gas-phase reaction O2 → 2 O by optB88-vdW//PBE0-D3(BJ) (remark: not checked against measurements) => reaction enthalpy ΔrH at T = 298 K 564.8 kJ mol⁻¹
gas-phase reaction Ni(Me-amd)2 → Ni(Me-amd) + Me-amd, Me-amd: N,N'-dimethylacetamidinate by CCSD(T)//PBE0-D3(BJ) (remark: not checked against measurements; the program warned about an electronic state) => reaction enthalpy ΔrH at T = 298 K 407.0 kJ mol⁻¹
gas-phase reaction Al(CH3)3 + HOSiH2OSiH2OH → Al(OSiH2OSiH2OH)(CH3)2 + CH4, second reactant: a molecular model of a pair of neighbouring silanols; surface modeled: silica by r²SCAN-D4//ωB97X-D3(BJ) (remark: not checked against measurements; the new group bends back onto the metal, which a surface may not allow) => enthalpy change of the reaction at 298 K -233.5 kJ mol⁻¹
the gas-phase reaction MoO2(acac)2 → MoO2(CH3C(O)CHC(CH2)O) + Hacac, Hacac: acetylacetone (enol), acac: acetylacetonate by optB88-vdW//PBE0-D3(BJ) (remark: not checked against measurements) => reaction enthalpy ΔrH at T = 298 K 189.0 kJ mol⁻¹
gas-phase reaction CoCp(CO) + Si(OH)(CH3)(OSiH3)2 → CoH(OSi(CH3)(OSiH3)2)Cp(CO), second reactant: a molecular model of a silanol beside a methyl; surface modeled: a low-k organosilicate by r²SCAN-D4//ωB97X-D3(BJ) (remark: not checked against measurements) => enthalpy change of the reaction at 298 K -31.6 kJ mol⁻¹
the gas-phase reaction NiCp2 + NH3 → NiCp(NH2) + CpH by r²SCAN-D4//PBE0-D3(BJ) (remark: not checked against measurements) => reaction enthalpy ΔHr at T = 298 K 127.0 kJ mol⁻¹
gas-phase reaction MoO2Br2 + Si(NH2)(OSiH3)3 → MoO2(NHSi(OSiH3)3)Br + HBr, second reactant: a molecular model of an amino group on oxide; surface modeled: silicon oxynitride by PBE0-D3(BJ)//ωB97X-D3(BJ) (remark: not checked against measurements) => enthalpy change of the reaction at 298 K 28.3 kJ mol⁻¹
gas-phase reaction SiI3N(C(CH3)(NCH(CH3)2))(CH(CH3)2) → SiI2N(C(CH3)(NCH(CH3)2))(CH(CH3)2) + I by r²SCAN-D4//PBE0-D3(BJ) => reaction enthalpy ΔrH at T = 298 K 233.6 kJ mol⁻¹
gas-phase reaction Al(CH2CHCH2)I2 → Al(CH2CHCH)I + HI by rev-vdW-DF2//PBE0-D3(BJ) (remark: not checked against measurements) => reaction enthalpy ΔrH at T = 298 K 216.6 kJ mol⁻¹
gas-phase protolysis Rh(acac)(cod) + HCl → Rh(cod)Cl + Hacac, Hacac: acetylacetone (enol), acac: acetylacetonate, cod: 1,5-cyclooctadiene by ωB97M-V//ωB97X-D3(BJ) (remark: this method missed its lab check on transition metals' reaction enthalpies) => enthalpy change of the reaction at 298 K 51.9 kJ mol⁻¹, ΔG of reaction at 100 °C and 1 bar 30.4 kJ mol⁻¹, ΔG of reaction at 200 °C and 1 bar 24.3 kJ mol⁻¹, ΔG of reaction at 300 °C and 1 bar 18.4 kJ mol⁻¹, ΔG of reaction at 400 °C and 1 bar 12.5 kJ mol⁻¹
gas-phase reaction SbH2(OEt) → SbH + EtOH by CCSD(T)//PBE0-D3(BJ) (remark: not checked against measurements) => reaction enthalpy ΔHr at T = 298 K 93.5 kJ mol⁻¹
vapor-phase ligand metathesis of NbI5 with AlCl3 giving NbClI4 and AlCl2I by PW6B95-D3(BJ)//ωB97X-D3(BJ) (remark: not checked against measurements) => enthalpy change of the reaction at 298 K 7.2 kJ mol⁻¹
vapor-phase ligand metathesis of ZnCl2 with SiH2Cl2 giving ZnHCl and SiHCl3 by PW6B95-D3(BJ)//ωB97X-D3(BJ) (remark: not checked against measurements) => enthalpy change of the reaction at 298 K 17.7 kJ mol⁻¹
the gas-phase reaction CH3C(O)CHCO → CH3C(CH)O + CO by ωB97M(2)//PBE0-D3(BJ) (remark: not checked against measurements; a ground state's spin is unsure) => reaction enthalpy ΔrH at T = 298 K 317.2 kJ mol⁻¹
the gas-phase ligand exchange AlH(CH3)2 + Si2H6 → AlH2(CH3) + CH3SiH2SiH3 by PW6B95-D3(BJ)//ωB97X-D3(BJ) (remark: not checked against measurements) => enthalpy change of the reaction at 298 K 5.5 kJ mol⁻¹
the gas-phase reaction cyclo[CH(SiCl3)CHCHCHCH] → cyclo[C(SiCl3)CHCHCHCH] + H by optB88-vdW//PBE0-D3(BJ) (remark: not checked against measurements) => reaction enthalpy ΔrH at T = 298 K 339.6 kJ mol⁻¹